Within rev-vdW-DF2, WMoTe4 (space group P-6m2) (+1.5% biaxial strain in the (0001) plane) is found to have a hole mass (harmonic mean over directions) of 1.259 m_e, an energy relative to the unstrained cell of 5.137 meV/atom and a mean in-plane stress, positive in tension of 2.169 GPa.
Within DFT-PBE, Mo1 O6 W1 (space group Amm2) (applied [010]–[001] shear of +1.12%) (remark: doubtful) is found to have a hole mass (harmonic mean over directions) of 1.644 m_e.
Cu2 Ga1 O4 Sc1 (space group P-3m1) ((0001) biaxial strain, ε∥ = +3%, ε⊥ = 0) was studied in PBEsol+U, where its hole mass (harmonic mean over directions) equals 3.663 m_e.
Within r²SCAN+rVV10, O4 Si1 Zr1 (space group P2_12_12) (lattice parameters set to GeSiO4 values) is found to have a hole mass (harmonic mean over directions) of 1.172 m_e.